First-principles data

We ran MN15 on Pb₈Sn₂Se₆TeS₃ [Pm, no. 6] (remark: doubtful: it includes the strain energy of another functional's geometry) and found that its ΔE_mix vs. R3m Pb₄SnSe₃Te₂ and R3m Pb₄SnSe₃S₂ is 8.230 meV/atom.